{"compound": "ordered In₀.₂₅Ga₀.₇₅Sb₀.₅As₀.₅", "space_group": "P3m1", "method": "PET-OMAD-S (machine-learned potential)", "stiffness matrix element C44 [GPa]": 22.65, "Poisson's ratio (Voigt–Reuss–Hill average)": 0.286, "HV (empirical estimate) [GPa]": 3.786, "speed of sound (longitudinal, polycrystalline) [km s⁻¹]": 3.890, "transverse elastic wave velocity in the polycrystal [km s⁻¹]": 2.131, "Debye temperature derived from elastic moduli [K]": 235.9}
{"compound": "In1 Ti5", "space_group": "Cmmm", "system": "+1.5% uniaxial strain along [010]", "method": "r²SCAN", "calculated bandgap energy [eV]": 0.00}
{"compound": "CSe2", "space_group": "R-3c", "system": "at 1 GPa", "method": "r2SCAN+D3(BJ)", "cell volume per atom [Å3/atom]": 26.5}
{"compound": "chalcopyrite ZnSiP2", "space_group": "I-42d", "system": "+0.8% biaxial strain in the (001) plane", "method": "TASK", "conduction-band effective mass [m₀]": 0.36, "experimental value": "unstrained ZnSiP2 (I-42d): electron mass 0.11 m_e"}
{"compound": "Cl6 Mg1 Ti1", "space_group": "R3̄", "method": "PBEsol", "median photon energy of the optical transitions [eV]": 4.689}
{"compound": "Al1 O8 Ta2 Ti1", "space_group": "P2", "method": "r²SCAN", "remark": "doubtful: it includes the strain energy of another functional's geometry", "ΔHf [eV per atom]": -3.19}
{"compound": "Al5 Ni1 Ti1 W1", "space_group": "P2", "method": "LDA", "calculated bandgap energy [eV]": 0.00}
{"compound": "Ga2 In1 Se2 Te1", "space_group": "P3m1", "system": "at 2 GPa", "method": "r²SCAN", "calculated Eg^dir [eV]": 0.577}